Computed values

Compound	Case	Theory	Result
third transition state of OH⁻ attack on the silicon nitride model cluster Si(NH₂)(OH)₂-N(SiH₃)₂ in aqueous solution (Si–N cleavage pathway)	3 further explicit waters, etchant at 1 mol/L, associative path; at this point: H transfer	ωB97M-V/SMD//B3LYP-D4	Si–N(leaving group) Wiberg bond index 0.61; intrinsic atomic orbital (IAO) charge on the Si center 1.79 e; IAO charge on the leaving N -1.35 e
first intermediate in the aqueous cleavage of the Si-N bond of Si(OH)3-N(SiH3)2 (a cluster model of silicon nitride) by two HF	3 further explicit waters, etchant at 1 mol/L, its parts already together, associative path; at this point: adduct	ωB97M-V/SMD//B3LYP-D4	Si–N(leaving group) Wiberg bond index 0.70; intrinsic atomic orbital (IAO) charge on the Si center 1.88 e; IAO charge on the leaving N -1.33 e; Wiberg index of the Si–F bond just formed 0.47
second intermediate in the aqueous cleavage of the Si-N bond of Si(NH2)(OH)2-N(SiH3)2 (a cluster model of silicon nitride) by water	3 further explicit waters, in pure water, associative path; at this point: adduct	ωB97M-V/SMD//B3LYP-D4	Si–N(leaving group) Wiberg bond index 0.40; intrinsic atomic orbital (IAO) charge on the Si center 1.83 e; IAO charge on the leaving N -1.13 e
sixth transition state in the aqueous cleavage of the Si-N bond of Si(OSiH3)2(NH2)-NHSiH3 (a cluster model of silicon oxynitride) by water (helped by H3PO4)	3 further explicit waters, etchant at 1 mol/L, associative path; at this point: Si-N breaks	ωB97M-V/SMD//B3LYP-D4	Si–N(leaving group) Wiberg bond index 0.19; intrinsic atomic orbital (IAO) charge on the Si center 1.90 e; IAO charge on the leaving N -0.98 e
intermediate 1 for Si-N scission in Si(NH₂)₂(OH)-NH₂ (Si3N4 cluster model) by aqueous HF₂⁻	3 further explicit waters, etchant at 1 mol/L, associative path; at this point: adduct	ωB97M-V/SMD//B3LYP-D4	Si–N(leaving group) Wiberg bond index 0.75; intrinsic atomic orbital (IAO) charge on the Si center 1.82 e; IAO charge on the leaving N -1.02 e; Wiberg index of the Si–F bond just formed 0.48
the first transition state in the aqueous cleavage of the Si-N bond of Si(CH3)2(NH2)-NHSiH3 (a cluster model of SiCN) by water (helped by H3PO4)	3 further explicit waters, etchant at 1 mol/L, associative path; at this point: Si-O forms	ωB97M-V/SMD//B3LYP-D4	Si–N(leaving group) Wiberg bond index 0.79; intrinsic atomic orbital (IAO) charge on the Si center 1.56 e; IAO charge on the leaving N -1.15 e; Wiberg bond index of the forming Si–O bond 0.18
first intermediate in the aqueous cleavage of the Si-N bond of Si(OH)3-NH2 (a cluster model of silicon nitride) by F⁻	1 further explicit water, etchant at 1 mol/L, associative path; at this point: adduct	ωB97M-V/SMD//B3LYP-D4	Si–N(leaving group) Wiberg bond index 0.71; intrinsic atomic orbital (IAO) charge on the Si center 1.87 e; IAO charge on the leaving N -1.02 e; Wiberg index of the Si–F bond just formed 0.44
second transition state in the aqueous cleavage of the Si-N bond of Si(NH2)3-NH2 (a cluster model of silicon nitride) by HF with HCl	3 further explicit waters, etchant at 1 mol/L, its parts already together, associative path; at this point: Si-N breaks	ωB97M-V/SMD//B3LYP-D4	Si–N(leaving group) Wiberg bond index 0.06; intrinsic atomic orbital (IAO) charge on the Si center 1.89 e; IAO charge on the leaving N -0.87 e
first intermediate in the aqueous cleavage of the Si-N bond of Si(NH2)2F-NHSiH3 (a cluster model of silicon nitride) by F⁻	2 further explicit waters, etchant at 1 mol/L, associative path; at this point: adduct	ωB97M-V/SMD//B3LYP-D4	Si–N(leaving group) Wiberg bond index 0.70; intrinsic atomic orbital (IAO) charge on the Si center 1.79 e; IAO charge on the leaving N -1.19 e; Wiberg index of the Si–O bond just formed 0.45
seventh transition state in the aqueous cleavage of the Si-N bond of SiF3-NHSiH3 (a cluster model of silicon nitride) by water (helped by H2PO4⁻)	3 further explicit waters, etchant at 1 mol/L, associative path; at this point: H transfer	ωB97M-V/SMD//B3LYP-D4	Si–N(leaving group) Wiberg bond index 0.42; intrinsic atomic orbital (IAO) charge on the Si center 1.93 e; IAO charge on the leaving N -0.93 e
the third intermediate in the aqueous cleavage of the Si-N bond of Si(OH)3-NHSiH3 (a cluster model of silicon nitride) by F⁻	3 further explicit waters, etchant at 1 mol/L, associative path; at this point: adduct	ωB97M-V/SMD//B3LYP-D4	Si–N(leaving group) Wiberg bond index 0.33; intrinsic atomic orbital (IAO) charge on the Si center 1.86 e; IAO charge on the leaving N -0.94 e; Wiberg index of the Si–F bond just formed 0.50
INT2 for aqueous H₃PO₄-assisted Si–N hydrolysis of the Si3N4 model cluster Si(OH)₃-NHSiH₃	3 further explicit waters, etchant at 1 mol/L, associative path; at this point: adduct	ωB97M-V/SMD//B3LYP-D4	Si–N(leaving group) Wiberg bond index 0.40; intrinsic atomic orbital (IAO) charge on the Si center 1.85 e; IAO charge on the leaving N -0.93 e
fifth transition state in the aqueous cleavage of the Si-N bond of Si(NH2)F2-N(SiH3)2 (a cluster model of silicon nitride) by H3PO4	3 further explicit waters, etchant at 1 mol/L, associative path; at this point: H transfer	ωB97M-V/SMD//B3LYP-D4	Si–N(leaving group) Wiberg bond index 0.45; intrinsic atomic orbital (IAO) charge on the Si center 1.87 e; IAO charge on the leaving N -1.07 e
intermediate 1 for Si-N scission in Si(NH₂)₂(OH)-NHSiH₃ (Si3N4 cluster model) by aqueous OH⁻	3 further explicit waters, etchant at 1 mol/L, associative path; at this point: adduct	ωB97M-V/SMD//B3LYP-D4	Si–N(leaving group) Wiberg bond index 0.70; intrinsic atomic orbital (IAO) charge on the Si center 1.74 e; IAO charge on the leaving N -1.18 e
first transition state in the aqueous cleavage of the Si-N bond of SiH2(NH2)-NHSiH3 (a cluster model of hydrogen-rich nitride or polysilazane) by H3PO4	3 further explicit waters, etchant at 1 mol/L, associative path; at this point: Si-O forms	ωB97M-V/SMD//B3LYP-D4	Si–N(leaving group) Wiberg bond index 0.87; intrinsic atomic orbital (IAO) charge on the Si center 1.24 e; IAO charge on the leaving N -1.16 e; Wiberg bond index of the forming Si–O bond 0.20
third transition state in the aqueous cleavage of the Si-N bond of Si(NHSiH3)F2-NHSiH3 (a cluster model of silicon nitride) by water	3 further explicit waters, in pure water, associative path; at this point: H transfer	ωB97M-V/SMD//B3LYP-D4	Si–N(leaving group) Wiberg bond index 0.62; intrinsic atomic orbital (IAO) charge on the Si center 1.87 e; IAO charge on the leaving N -1.10 e
third intermediate in the aqueous cleavage of the Si-N bond of Si(NH2)3-NHSiH3 (a cluster model of silicon nitride) by H3PO4	3 further explicit waters, etchant at 1 mol/L, associative path; at this point: adduct	ωB97M-V/SMD//B3LYP-D4	Si–N(leaving group) Wiberg bond index 0.46; intrinsic atomic orbital (IAO) charge on the Si center 1.75 e; IAO charge on the leaving N -0.94 e; Wiberg index of the Si–O bond just formed 0.71
fifth intermediate in the aqueous cleavage of the Si-N bond of Si(NH2)3-N(SiH3)2 (a cluster model of silicon nitride) by HF with H3O⁺	3 further explicit waters, etchant at 1 mol/L, its parts already together, associative path; at this point: adduct	ωB97M-V/SMD//B3LYP-D4	Si–N(leaving group) Wiberg bond index 0.43; intrinsic atomic orbital (IAO) charge on the Si center 1.76 e; IAO charge on the leaving N -1.08 e
first transition state in the aqueous cleavage of the Si-N bond of SiH(OH)2-NHSiH3 (a cluster model of silicon nitride) by F⁻	3 further explicit waters, etchant at 1 mol/L, associative path; at this point: Si-F forms	ωB97M-V/SMD//B3LYP-D4	Si–N(leaving group) Wiberg bond index 0.78; intrinsic atomic orbital (IAO) charge on the Si center 1.64 e; IAO charge on the leaving N -1.20 e; Wiberg bond index of the forming Si–F bond 0.13
third transition state in the aqueous cleavage of the Si-N bond of Si(NHSiH3)2F-NHSiH3 (a cluster model of silicon nitride) by HF with HCl	3 further explicit waters, etchant at 1 mol/L, its parts already together, associative path; at this point: Si-O forms	ωB97M-V/SMD//B3LYP-D4	Si–N(leaving group) Wiberg bond index 0.54; intrinsic atomic orbital (IAO) charge on the Si center 1.87 e; IAO charge on the leaving N -0.92 e; Wiberg bond index of the forming Si–O bond 0.07
first transition state for cleavage of the Si-N bond in the silicon nitride cluster model Si(NH₂)₃-NHSi(OH)₃ by aqueous OH⁻	3 further explicit waters, etchant at 1 mol/L, associative path; at this point: Si-O forms and H transfer	ωB97M-V/SMD//B3LYP-D4	Si–N(leaving group) Wiberg bond index 0.75; intrinsic atomic orbital (IAO) charge on the Si center 1.70 e; IAO charge on the leaving N -1.21 e; Wiberg bond index of the forming Si–O bond 0.31
second transition state in the aqueous cleavage of the Si-N bond of Si(OH)3-NH2 (a cluster model of silicon nitride) by acid hydrolysis with H3O⁺	2 further explicit waters, etchant at 1 mol/L, associative path; at this point: Si-N breaks and 4 H transfers	ωB97M-V/SMD//B3LYP-D4	Si–N(leaving group) Wiberg bond index 0.14; intrinsic atomic orbital (IAO) charge on the Si center 1.94 e; IAO charge on the leaving N -0.84 e
transition state 2 of the Si(NHSiH₃)₂(NH₂)-NHSiH₃ + HF₂⁻ reaction in water (Si-N cleavage, silicon nitride cluster model)	3 further explicit waters, etchant at 1 mol/L, associative path; at this point: 2 H transfers	ωB97M-V/SMD//B3LYP-D4	Si–N(leaving group) Wiberg bond index 0.55; intrinsic atomic orbital (IAO) charge on the Si center 1.76 e; IAO charge on the leaving N -0.99 e
third activated complex of the reaction in which HF splits the silicon–nitrogen bond of Si(NH₂)₃-NHBH₂ (a cluster mimicking SiBN) in aqueous solution	3 further explicit waters, etchant at 1 mol/L, associative path; at this point: Si-N breaks and 2 H transfers	ωB97M-V/SMD//B3LYP-D4	Si–N(leaving group) Wiberg bond index 0.40; intrinsic atomic orbital (IAO) charge on the Si center 1.78 e; IAO charge on the leaving N -0.87 e
the first transition state in the aqueous cleavage of the Si-N bond of SiH(NH2)2-NHSiH3 (a cluster model of hydrogen-rich nitride or polysilazane) by acid hydrolysis with H3O⁺	3 further explicit waters, etchant at 1 mol/L, associative path; at this point: Si-O forms	ωB97M-V/SMD//B3LYP-D4	Si–N(leaving group) Wiberg bond index 0.84; intrinsic atomic orbital (IAO) charge on the Si center 1.51 e; IAO charge on the leaving N -1.18 e; Wiberg bond index of the forming Si–O bond 0.11
first transition state in the aqueous cleavage of the Si-N bond of Si(OSiH3)2(NH2)-NHSiH3 (a cluster model of silicon oxynitride) by water (helped by H3PO4)	3 further explicit waters, etchant at 1 mol/L, associative path; at this point: Si-O forms	ωB97M-V/SMD//B3LYP-D4	Si–N(leaving group) Wiberg bond index 0.84; intrinsic atomic orbital (IAO) charge on the Si center 1.85 e; IAO charge on the leaving N -1.18 e; Wiberg bond index of the forming Si–O bond 0.15
third transition state in the aqueous cleavage of the Si-N bond of Si(NHSiH3)(OSiH3)(OH)-NHSiH3 (a cluster model of silicon oxynitride) by OH⁻	3 further explicit waters, etchant at 1 mol/L, associative path; at this point: Si-N breaks	ωB97M-V/SMD//B3LYP-D4	Si–N(leaving group) Wiberg bond index 0.20; intrinsic atomic orbital (IAO) charge on the Si center 1.82 e; IAO charge on the leaving N -0.97 e
second transition state in the aqueous cleavage of the Si-N bond of Si(NH2)3-N(SiH3)2 (a cluster model of silicon nitride) by F⁻	3 further explicit waters, etchant at 1 mol/L, associative path; at this point: Si-N breaks	ωB97M-V/SMD//B3LYP-D4	Si–N(leaving group) Wiberg bond index 0.11; intrinsic atomic orbital (IAO) charge on the Si center 1.82 e; IAO charge on the leaving N -1.38 e
first intermediate in the aqueous cleavage of the Si-N bond of Si(NHSiH3)(NH2)2-NH2 (a cluster model of silicon nitride) by HF with H3O⁺	3 further explicit waters, etchant at 1 mol/L, its parts already together, associative path; at this point: adduct	ωB97M-V/SMD//B3LYP-D4	Si–N(leaving group) Wiberg bond index 0.89; intrinsic atomic orbital (IAO) charge on the Si center 1.73 e; IAO charge on the leaving N -1.02 e; Wiberg index of the Si–O bond just formed 0.43
fourth transition state in the aqueous cleavage of the Si-N bond of Si(NH2)2(OH)-N(SiH3)2 (a cluster model of silicon nitride) by HF	3 further explicit waters, etchant at 1 mol/L, associative path; at this point: H transfer	ωB97M-V/SMD//B3LYP-D4	Si–N(leaving group) Wiberg bond index 0.47; intrinsic atomic orbital (IAO) charge on the Si center 1.79 e; IAO charge on the leaving N -1.17 e
TS1 for Si-N cleavage of Si(CH₃)(OH)₂-NHSiH₃ (SiCN cluster model) by aqueous F⁻	3 further explicit waters, etchant at 1 mol/L, associative path; at this point: Si-F forms	ωB97M-V/SMD//B3LYP-D4	Si–N(leaving group) Wiberg bond index 0.72; intrinsic atomic orbital (IAO) charge on the Si center 1.76 e; IAO charge on the leaving N -1.17 e; Wiberg bond index of the forming Si–F bond 0.20
first intermediate in silicon nitride etching by aqueous HF, modeled as Si-N cleavage in the Si(NH₂)₃-NHSiH₃ cluster	3 further explicit waters, etchant at 1 mol/L, associative path; at this point: adduct	ωB97M-V/SMD//B3LYP-D4	Si–N(leaving group) Wiberg bond index 0.74; intrinsic atomic orbital (IAO) charge on the Si center 1.77 e; IAO charge on the leaving N -1.18 e; Wiberg index of the Si–F bond just formed 0.47